{"compound": "intermetallic Mn3Ni2Ga", "space_group": "#47", "method": "r2SCAN", "average volume per atom [A^3/atom]": 13.1}
{"compound": "radium barium antimonide (RaBa2Sb2)", "space_group": "#62", "method": "HSE06", "theoretical band-gap energy [eV]": 1.00}
{"compound": "AlLiSi2O6", "space_group": "#122", "method": "r2SCAN+D4", "enthalpy of formation [eV per atom]": -3.01, "measured": "AlLiSi2O6 (spodumene, C2/c): formation enthalpy = -3045 kJ/mol (298 K)"}
{"compound": "Be2P", "space_group": "Fm-3m", "method": "a learned potential, on a structure that the potential relaxed and DFT didn't", "volume after relaxation with a machine-learning interatomic potential instead of DFT [A^3/atom]": 11.49, "MLFF formation energy E_form of the MLFF-optimised structure without DFT re-optimisation [eV per atom]": 0.176, "machine-learned force field energy above the hull of competing phases (MLFF-optimised geometry, not optimised by DFT) [meV/atom]": 471}
{"compound": "molybdenum nickel phosphide (MoNiP8)", "space_group": "#163", "method": "PBE", "enthalpy of formation [eV per atom]": -0.32}
{"compound": "Mg3Cu2O4Cl2", "space_group": "#139", "method": "r2SCAN", "density ρ [g cm⁻³]": 3.75, "decomposition energy (negative if stable) [meV/atom]": 340, "cohesive energy E_c [eV per atom]": 4.07}
{"compound": "LiCa2Zn", "space_group": "Fm-3m", "method": "LDA", "net magnetization [μB per atom]": 0.00}
{"compound": "intermetallic Y2Co15Ni2", "space_group": "#166", "method": "r2SCAN", "maximum local magnetic moment [μB]": 1.91, "saturation magnetization [T]": 1.29, "spin polarization ratio at the Fermi energy (absolute value) [%]": 65}
{"compound": "CsFeOSe", "space_group": "Ima2", "method": "r2SCAN", "density ρ [g cm⁻³]": 4.76, "decomposition energy (negative if stable) [meV/atom]": -1, "cohesive energy E_c [eV per atom]": 4.07}
{"compound": "strontium manganese nickel arsenide (SrMnNiAs2)", "space_group": "#129", "method": "r2SCAN", "net magnetization [μB per atom]": 0.00}
{"compound": "Ni3Sr2Te2O12", "space_group": "#5", "method": "r2SCAN+U", "density ρ [g cm⁻³]": 5.18, "decomposition energy (negative if stable) [meV/atom]": 10}
{"compound": "Pr10Si6O20CN6", "space_group": "#2", "method": "r2SCAN", "density ρ [g cm⁻³]": 5.60, "decomposition energy (negative if stable) [meV/atom]": 32}